Computed values

ordered Mg$_{0.125}$Zn$_{0.875}$Se [F$\bar{4}$3m, cubic], iron-on-zinc substitution (Fe$_\text{Zn}$), ordered alloy, 24g site, 4 Se nearest neighbours at a mean 2.46 Å, elemental reservoirs; rev-vdW-DF2 with HSE06 band edges (remark: not checked against measurements); defect formation enthalpy with the Fermi energy at midgap: 1.58 eV; most stable charge state with the Fermi level at midgap: 0.00 e
Al4Sb3As [P-43m], Sn on Sb's site, an ordered alloy, with the pure elements as reservoirs; r2SCAN+rVV10 with HSE06 band edges (remark: not checked against measurements); defect formation enthalpy with the Fermi energy at midgap: 1.28 eV; most stable charge state with the Fermi level at midgap: -1 e
zinc-blende TeZn, iridium-on-zinc substitution (Ir$_\text{Zn}$), atoms exchanged with reservoirs of the pure elements; r2SCAN+rVV10 with HSE06 band edges (remark: not checked against measurements); defect formation enthalpy with the Fermi energy at midgap: 2.96 eV; most stable charge state with the Fermi level at midgap: 0.00 e
BiSbTe$_{3}$ [P2/m, monoclinic], silicon-on-tellurium substitution (Si$_\text{Te}$), ordered alloy, Wyckoff 2n, coordinated by 1 Sb and 2 Bi at an average 3.04 Å, chemical potentials set to the elemental phases (all Δμ = 0); r2SCAN+rVV10 with HSE06 band edges (remark: an unsure finite-size correction; not checked against measurements); defect formation enthalpy with the Fermi energy at midgap: 1.99 eV; most stable charge state with the Fermi level at midgap: -2 e
InAl3P4 [P-43m], Er on Al's site, an ordered alloy, with the pure elements as reservoirs; r2SCAN with HSE06 band edges (remark: the guest's 4f shell is frozen; not checked against measurements); defect formation enthalpy with the Fermi energy at midgap: -0.31 eV; most stable charge state with the Fermi level at midgap: 0.00 e
orthorhombic Sb$_{2}$Se$_{3}$, silicon interstitial (Si$_\text{i}$), atoms exchanged with reservoirs of the pure elements; r2SCAN+rVV10 with HSE06 band edges (remark: a lower state may be missing; not checked against measurements); defect formation enthalpy with the Fermi energy at midgap: 0.06 eV; most stable charge state with the Fermi level at midgap: 2 e
InAlP2 [P-4m2], Ce on Al's site, with the pure elements as reservoirs; rev-vdW-DF2 with HSE06 band edges (remark: not checked against measurements); defect formation enthalpy with the Fermi energy at midgap: 0.80 eV; most stable charge state with the Fermi level at midgap: 0.00 e
alpha-Bi$_{2}$Te$_{3}$, lead-on-bismuth substitution (Pb$_\text{Bi}$), atoms exchanged with reservoirs of the pure elements; r2SCAN+rVV10 with HSE06 band edges (remark: not checked against measurements); defect formation enthalpy with the Fermi energy at midgap: -0.19 eV; most stable charge state with the Fermi level at midgap: -1 e
ordered GeSe$_{0.75}$S$_{0.25}$ [P$\bar{1}$, triclinic], oxygen interstitial (O$_\text{i}$), ordered compound, μ$_{i}$ set to the pure elements; rev-vdW-DF2 with HSE06 band edges (remark: a lower state may be missing; not checked against measurements); defect formation enthalpy with the Fermi energy at midgap: -1.29 eV; most stable charge state with the Fermi level at midgap: 0.00 e
O$_{6}$Pb$_{2}$TiZr [R3m, rhombohedral], bromine-on-oxygen substitution (Br$_\text{O}$), Wyckoff 9b, coordination shell 1 × Ti and 1 × Zr, mean distance 2.05 Å, reservoirs at μ = μ(pure element); r2SCAN with HSE06 band edges (remark: not converged with the cell's size; not checked against measurements); defect formation enthalpy with the Fermi energy at midgap: 3.63 eV; most stable charge state with the Fermi level at midgap: 1 e
ordered Ga$_{0.125}$Al$_{0.875}$N [Cm, monoclinic], calcium-on-aluminum substitution (Ca$_\text{Al}$), ordered alloy, Wyckoff position 2a, coordinated by 4 N at an average distance of 1.90 Å, chemical potentials referenced to the elemental phases; r2SCAN with HSE06 band edges (remark: not converged with the cell's size; not checked against measurements); defect formation enthalpy with the Fermi energy at midgap: 3.15 eV; most stable charge state with the Fermi level at midgap: -1 e
zinc-blende AlP [F$\bar{4}$3m, cubic], silver-on-aluminum substitution (Ag$_\text{Al}$), atoms exchanged with reservoirs of the pure elements; r2SCAN with HSE06 band edges + a polaron self-interaction correction (remark: not checked against measurements); defect formation enthalpy with the Fermi energy at midgap: 3.41 eV; most stable charge state with the Fermi level at midgap: -1 e
GaAl3P4 [P-43m], Mn on Ga's site, an ordered alloy, with the pure elements as reservoirs; HSE06 (remark: a hybrid suits this metal reservoir poorly; not checked against measurements); defect formation enthalpy with the Fermi energy at midgap: 0.17 eV; most stable charge state with the Fermi level at midgap: -1 e; defect formation energy of the +1 charge state for E$_{F}$ at the valence band edge: 0.71 eV; defect formation energy of the 0 charge state for E$_{F}$ at the valence band edge: 0.85 eV; defect formation energy of the -1 charge state for E$_{F}$ at the valence band edge: 1.32 eV
InAl3As4 [P-43m], N on As's site, an ordered alloy, with the pure elements as reservoirs; r2SCAN with HSE06 band edges (remark: not checked against measurements); defect formation enthalpy with the Fermi energy at midgap: 0.50 eV; most stable charge state with the Fermi level at midgap: 0.00 e
YAG (Y3Al5O12) [Ia-3d], Nb on Al's site, on the 16a site with 6 O neighbours at a mean 1.92 Å, with the pure elements as reservoirs; rev-vdW-DF2 with HSE06 band edges (remark: not checked against measurements); defect formation enthalpy with the Fermi energy at midgap: 1.31 eV; most stable charge state with the Fermi level at midgap: 2 e
stibnite S$_{3}$Sb$_{2}$, phosphorus-on-sulfur substitution (P$_\text{S}$), Wyckoff 4c, CN = 3 (Sb), d$_{avg}$ = 2.72 Å, μ$_{i}$ = μ$_{i}$(elemental phase); r2SCAN+rVV10 with HSE06 band edges (remark: not checked against measurements); defect formation enthalpy with the Fermi energy at midgap: 1.22 eV; most stable charge state with the Fermi level at midgap: -1 e
cristobalite-like germanium diselenide [No. 122], substitutional Er impurity at the Ge site, chemical potentials referenced to the elemental phases; r2SCAN+rVV10 with HSE06 band edges (remark: not converged with the cell's size; the guest's 4f shell is frozen; not checked against measurements); defect formation enthalpy with the Fermi energy at midgap: -2.80 eV; most stable charge state with the Fermi level at midgap: -1 e
CaF2 [Fm-3m], interstitial Au, with the pure elements as reservoirs; rev-vdW-DF2 with HSE06 band edges (remark: a lower state may be missing; not checked against measurements); defect formation enthalpy with the Fermi energy at midgap: 5.43 eV; most stable charge state with the Fermi level at midgap: 1 e
ordered AlSb$_{0.5}$As$_{0.5}$ [P$\bar{4}$m2, tetragonal], barium-on-aluminum substitution (Ba$_\text{Al}$), ordered compound, μ$_{i}$ set to the pure elements; rev-vdW-DF2 with HSE06 band edges (remark: not converged with the cell's size; not checked against measurements); defect formation enthalpy with the Fermi energy at midgap: 1.16 eV; most stable charge state with the Fermi level at midgap: -1 e
ordered Mg$_{0.5}$Zn$_{0.5}$Se [P$\bar{4}$m2, tetragonal], platinum-on-magnesium substitution (Pt$_\text{Mg}$), ordered compound, μ$_{i}$ set to the pure elements; HSE06 (remark: a hybrid suits this metal reservoir poorly; not checked against measurements); defect formation enthalpy with the Fermi energy at midgap: 3.79 eV; most stable charge state with the Fermi level at midgap: 0.00 e; defect formation energy of the +1 charge state for E$_{F}$ at the valence band edge: 2.95 eV; defect formation energy of the 0 charge state for E$_{F}$ at the valence band edge: 3.79 eV; defect formation energy of the -1 charge state for E$_{F}$ at the valence band edge: 5.70 eV; defect formation energy of the -2 charge state for E$_{F}$ at the valence band edge: 8.44 eV
GaAlSb2 [P-4m2], Nb on Al's site, an ordered alloy, with the pure elements as reservoirs; rev-vdW-DF2 with HSE06 band edges (remark: not checked against measurements); defect formation enthalpy with the Fermi energy at midgap: 2.57 eV; most stable charge state with the Fermi level at midgap: 0.00 e
monoclinic As$_{2}$Se$_{3}$ [P2$_{1}$/c, monoclinic], rhodium-on-arsenic substitution (Rh$_\text{As}$), 3-fold Se-coordinated 4e site, d$_{avg}$ = 2.42 Å, each μ fixed at its elemental-phase value; rev-vdW-DF2 with HSE06 band edges (remark: not checked against measurements); defect formation enthalpy with the Fermi energy at midgap: 0.59 eV; most stable charge state with the Fermi level at midgap: 0.00 e
ordered Mg$_{0.25}$Zn$_{0.75}$Se [P$\bar{4}$3m, cubic], carbon-on-magnesium substitution (C$_\text{Mg}$), ordered compound, μ$_{i}$ set to the pure elements; rev-vdW-DF2 with HSE06 band edges (remark: not checked against measurements); defect formation enthalpy with the Fermi energy at midgap: 7.15 eV; most stable charge state with the Fermi level at midgap: 0.00 e
Ga3AlP4 [P-43m], Bi dopant on an Al site, ordered structure, atoms exchanged with the bulk elements; HSE06 (remark: not checked against measurements); defect formation enthalpy with the Fermi energy at midgap: 3.69 eV; most stable charge state with the Fermi level at midgap: 1 e; defect formation energy of the +2 charge state for E$_{F}$ at the valence band edge: 1.88 eV; defect formation energy of the +1 charge state for E$_{F}$ at the valence band edge: 2.55 eV; defect formation energy of the 0 charge state for E$_{F}$ at the valence band edge: 3.78 eV